Simulation summary

crystal & case & method & remark & result \\
\hline
Si(100)-(2×1), with one Br on each dimer atom & recoil ejection of Br from the surface, kick along the outward normal to the Br atom, which has 1 Br-Si bond to the surface and is outermost, 1.18 nm² cell at 0 K & RPBE on r2SCAN geometries & the same calculation in r2SCAN missed its lab check on differences between elements' cohesive energies & E_removal (neutral Br to infinite separation, unrelaxed) 3.10 eV \\
Si0.5Ge0.5(100)-(2×1), with one H on each dimer atom, then modified (H replaced by Cl: 6.5 per nm²) & recoil ejection of Cl from the surface, outward normal impulse on an outermost chlorine atom bound to 1 surface germanium atom, 1.22 nm² simulation cell at 0 K & PBEsol on r2SCAN geometries & not checked against measurements & E_removal (neutral Cl to infinite separation, unrelaxed) 3.80 eV \\